First-principles data

| Crystal | Space group | Method | Remark | Result |
|---|---|---|---|---|
| Sn3S4Se2 | No. 146 | MS-PBEl | doubtful | orientationally averaged effective hole mass (harmonic average) 0.654 mₑ |
| KBiSTe | No. 160 | r2SCAN meta-GGA | doubtful | orientationally averaged effective hole mass (harmonic average) 2.178 mₑ |
| CuBiSF2 | No. 63 | DFT (PBEsol) | - | orientationally averaged effective hole mass (harmonic average) 0.695 mₑ; VRH shear modulus G 15.19 GPa; Hill Young's modulus E_H 41.23 GPa; polycrystalline Poisson's ratio ν (Hill average) 0.357; longitudinal acoustic velocity (polycrystalline average) 3.233 km/s |
| TiSnPtS6 | Cm | r2SCAN+SOC | doubtful | orientationally averaged effective hole mass (harmonic average) 0.566 mₑ |
| zinc-blende BeSe | F-43m | r2SCAN meta-GGA | - | orientationally averaged effective hole mass (harmonic average) 0.369 mₑ |
| Al4SeS3Cl4 | No. 156 | PBEsol+D3 | doubtful | orientationally averaged effective hole mass (harmonic average) 1.472 mₑ |
| ordered ZnTe0.5Se0.5 | No. 26 | DFT (PBEsol) | - | orientationally averaged effective hole mass (harmonic average) 0.232 mₑ; VRH shear modulus G 25.40 GPa; Hill Young's modulus E_H 66.30 GPa; maximum phonon frequency at Γ (simulation cell) 215.1 cm-1; polycrystalline Poisson's ratio ν (Hill average) 0.305; longitudinal acoustic velocity (polycrystalline average) 4.029 km/s |
| K2CdGeSe4 | No. 121 | SCAN | - | orientationally averaged effective hole mass (harmonic average) 0.960 mₑ |
| rhombohedral LaGaO3 | R-3c | HSE06 hybrid DFT | - | orientationally averaged effective hole mass (harmonic average) 1.240 mₑ |
| CaMg3F8 | No. 221 | r2SCAN meta-GGA | - | orientationally averaged effective hole mass (harmonic average) 1.854 mₑ |
| Sc2SiGeO7 | No. 4 | HLE16 | - | orientationally averaged effective hole mass (harmonic average) 2.719 mₑ |
| GeI2 | No. 186 | MS0 | - | orientationally averaged effective hole mass (harmonic average) 1.424 mₑ |